formula & space group & functional & remark & magnetic moment [μB per atom] \\
\hline
F6 Mg2 Mn1 & P4₂/mnm & r2SCAN+rVV10 & the magnetic order is undecided & 0.56 \\
ordered ZnTe₀.₈S₀.₂ & Imm2 & HSE06 & - & 0.00 \\
As7 In24 Ir1 Se48 & P1 & r2SCAN+rVV10 & - & 0.00 \\
Co7 Mn1 & P6̄m2 & r2SCAN & - & 1.98 \\
Ir7 N16 W1 & P1 & r2SCAN & - & 0.08 \\
Au3 Ba3 Zn1 & Imm2 & r2SCAN & - & 0.00 \\
Ge11 Mo1 Ta18 & C2 & r2SCAN & - & 0.00 \\
Gd4Te7 & P2 & r2SCAN & - & 0.00 \\